Computed values

[DFT (LDA)] RbLiZnO2 (C2/m), Au substituting for Zn, 1 in 6 (remark: doubtful: it includes the strain energy of another functional's geometry): energy of substitution = 4.00 eV
[DFT-r2SCAN] hexagonal Fe6Ge4HfSi2 (#191), zinc substitutional on iron, 1-in-18 replacement (remark: doubtful: this method may have relaxed the cell to another structure than the given one): energy of substitution = 0.91 eV
[DFT (LDA)] triclinic As7Ga5In3Sb (#1), aluminum substitutional on gallium (site 2 of 5), 1-in-10 replacement (remark: doubtful: it includes the strain energy of another functional's geometry): energy of substitution = -0.34 eV
[r²SCAN+SOC] chalcopyrite CdSnAs2 (I-42d), Li substituting for Cd, 1 in 8 (remark: doubtful): energy of substitution = -0.08 eV